DFT results

Q: What does revPBE give for the W$_6$Mo (110) surface [C2/m, No. 12] (thickness t = 4.3 Å)?
A: The DOS within ~0.2 eV of E$_F$ is 0.965 states/eV per atom.

Task: estimate the DFT (PBEsol) result for the TiMoSi$_2$ (100) surface [Pmn2$_1$, No. 31] (thickness t = 5.9 Å).
Answer: DOS within ~0.2 eV of E$_F$ 0.772 states/eV per atom

Task: estimate the DFT-LDA result for the Mn (001) surface [Fm$\bar{3}$m, No. 225] (thickness t = 13.8 Å) (remark: doubtful).
Answer: DOS within ~0.2 eV of E$_F$ 1.628 states/eV per atom

Task: estimate the DFT-LDA result for TaPbPCl [P3m1, No. 156].
Answer: DOS within ~0.2 eV of E$_F$ 0.355 states/eV per atom

Q: What does DFT (PBE) give for the RuNiSi$_4$ (101) surface [P4/mmm, No. 123] (thickness t = 12.7 Å) (remark: doubtful: the cells may differ in a second way, such as a distortion that only some of them made, so their differences needn't come from the stated change)?
A: The DOS within ~0.2 eV of E$_F$ is 0.324 states/eV per atom.

Q: What does DFT (PBEsol) give for the (110) surface of zinc-blende FeN [F-43m] (22.1 Å film) (remark: doubtful)?
A: The DOS within ~0.2 eV of E$_F$ is 0.629 states/eV per atom.

Task: estimate the DFT-LDA result for the CsCl-type MnRh (110) surface (thickness t = 16.7 Å).
Answer: DOS within ~0.2 eV of E$_F$ 0.999 states/eV per atom, spin polarisation near the Fermi level 40.52 % and max. atomic spin moment m$_s$ 3.462 Bohr magnetons

Q: What does DFT-LDA give for the WP$_2$ (010) surface [Cmc2$_1$, No. 36] (thickness t = 11.1 Å)?
A: The DOS within ~0.2 eV of E$_F$ is 0.378 states/eV per atom.

Q: What does DFT (PBE) give for a two-dimensional crystal of NbWS$_4$ [Pm, No. 6] (1-layer)?
A: The DOS within ~0.2 eV of E$_F$ is 0.356 states/eV per atom.

Q: What does DFT-LDA give for ZrTaC$_2$ [R$\bar{3}$m, No. 166]?
A: The DOS within ~0.2 eV of E$_F$ is 0.283 states/eV per atom and the Fermi velocity averaged over the Fermi surface is 7.241 10⁵ m/s.

Task: estimate the DFT (PBEsol) result for a (0001) thin film of Ag$_2$Cu (t$_{film}$ ≈ 13 Å, surface ∥ parent {111}_cubic, outermost Ag → Cd).
Answer: DOS within ~0.2 eV of E$_F$ 0.301 states/eV per atom

Q: What does DFT (PBEsol) give for the NiCuSb$_2$ (10$\bar{1}$0) surface [P$\bar{3}$m1, No. 164] (thickness t = 7.0 Å)?
A: The DOS within ~0.2 eV of E$_F$ is 0.557 states/eV per atom.